First-principles data

Task: estimate the DFT (PBE) result for an atomically thin sheet of SnPtS₂Se₂ (+1.6% biaxial strain in its plane).
Answer: valence band maximum below the vacuum level 5.6 eV

Task: estimate the DFT (PBE) result for an atomically thin sheet of ordered W₀.₅Mo₀.₅S₂.
Answer: valence band maximum below the vacuum level 5.8 eV

Task: estimate the HSE06 hybrid DFT result for an atomically thin sheet of Sb₂SeTe₂.
Answer: valence band maximum below the vacuum level 5.3 eV

Q: What does DFT (PBE) give for an atomically thin sheet of ordered In₀.₇₅Ga₀.₂₅Se (remark: doubtful)?
A: The valence band maximum below the vacuum level is 5.9 eV.

Q: What does DFT (PBEsol) give for an atomically thin sheet of BiSbSe₃ (+1% biaxial strain in its plane)?
A: The valence band maximum below the vacuum level is 5.7 eV.

Task: estimate the DFT (PBEsol) result for an atomically thin sheet of YTeI (remark: doubtful).
Answer: valence band maximum below the vacuum level 6.2 eV

Q: What does SCAN give for an atomically thin sheet of ordered GaSe₀.₅S₀.₅ (remark: doubtful)?
A: The valence band maximum below the vacuum level is 6.4 eV.

Task: estimate the DFT (PBEsol) result for an atomically thin sheet of WS₂ (tungsten sulfide) (-2% biaxial strain in its plane).
Answer: valence band maximum below the vacuum level 5.7 eV

Task: estimate the HSE06 hybrid DFT result for an atomically thin sheet of VPO₃ (remark: doubtful).
Answer: valence band maximum below the vacuum level 5.6 eV

Task: estimate the DFT (PBE) result for an atomically thin sheet of SnGeSb₄Te₈ (remark: doubtful).
Answer: valence band maximum below the vacuum level 5.1 eV

Q: What does HSE03 give for an atomically thin sheet of SnPtTe₄ (tin platinum telluride) (+2.4% biaxial strain in its plane)?
A: The valence band maximum below the vacuum level is 5.2 eV.

Q: What does HSE06@PBE give for an atomically thin sheet of Bi₂SSeTe (remark: doubtful)?
A: The valence band maximum below the vacuum level is 6.6 eV.